Computed values

When the gas-phase electron–SiH$_3$(NCO) collision process yielding the SiH$_2$(NCO)⁺ fragment ion, a neutral H atom and 2 free electrons is calculated with PBE0-D3(BJ)//ωB97X-D3(BJ) (remark: not checked against measurements), the thermochemical threshold energy at 0 K is 11.38 eV. When the In(NH$_2$)$_2$⁺ + NH$_2$ + 2e⁻ channel in electron ionization of gas-phase In(NH$_2$)$_3$ is calculated with CCSD(T)//ωB97X-D3(BJ) (remark: not checked against measurements), the thermochemical threshold energy at 0 K is 9.78 eV.